Simulation summary

orthorhombic BaCu3O4 (Cmmm, orthorhombic), substitutional Li impurity at the Cu site (Li_Cu) (site 2 of 2), 1 of 12 replaced by r2SCAN => lattice constant a 5.488 Å, cell length b 10.94 Å, c-axis lattice parameter 3.965 Å, mean distance between the dopant and its 4 nearest neighbours 1.987 Å, change in cell volume per atom -0.364 %
orthorhombic Ta2O5 (Pmmn, orthorhombic), substitutional Al impurity at the Ta site (Al_Ta), 6.25% Al-doped by HSEsol (remark: doubtful: the moment doesn't fit the electron count, so bands are partly filled on this k-mesh) => computed maximum gap around the Fermi energy 1.925 eV, computed HOMO-LUMO gap 0.000 eV, total spin moment per cell 1.519 μ_B, maximum local spin moment 0.842 μ_B; vs measured: undoped Ta2O5 (phase not stated): band gap = 4.0 eV
triclinic Ba4In2TeSe7 (P1, triclinic) by PET-OMAD-S (machine-learned potential) => E_form -1.32 eV/atom
ZrNi5Si (P4/mmm), neutral Si interstitial, 28-atom cell by r2SCAN => near-Fermi-level density of states (DOS, window half-width ≈ 0.4 eV) 0.435 states/eV per atom
tetragonal Ta2MoZn (P4/mmm, tetragonal), neutral Zn-on-Ta antisite (Zn_Ta), supercell of 32 atoms by PBEsol => near-Fermi-level density of states (DOS, window half-width ≈ 0.4 eV) 0.590 states/eV per atom
tetragonal Ag2TlInS4 (I-4, tetragonal) by M06-SX => harmonic average of the effective mass of holes over crystal directions 0.330 m_e
Cs2TlSb (Imm2), (100) surface, 9.2 Å film by HSE06 => computed direct gap Eg,dir 1.142 eV
monoclinic CsAuSe3 (C2/c, monoclinic), (010) face, 13.1 Å slab by HISS (remark: doubtful: it includes the strain energy of another functional's geometry) => surface energy σ 0.12 J/m^2
orthorhombic CoZnSn (Ama2, orthorhombic), (100) face, 10.3 Å slab by HSE06 => computed electronic band gap 0.00 eV
monoclinic Sc3Te4 (C2/m, monoclinic), (001) face, 6.3 Å slab by r2SCAN => average nearest-neighbor distance 2.722 Å, slab thickness d between the centres of the outermost atoms 5.542 Å, shortest interatomic distance 2.633 Å
hexagonal LaNi4Au (P-6m2, hexagonal), neutral Ni vacancy (V_Ni) (8-fold site), supercell of 36 atoms by PBEsol => mean outward NN displacement Δr around the defect 0.016 Å, maximum host-atom displacement Δr_max 0.150 Å
trigonal RbLiRhF6 (P312, trigonal) by PBEsol => minimum optical phonon frequency ω_min at the Γ point (imaginary modes negative) 60.76 cm^-1